First-principles data

We ran r2SCAN+rVV10 on Hf5SSe4Te5 in P3m1 and found that its volume is 27.6 Å^3/atom.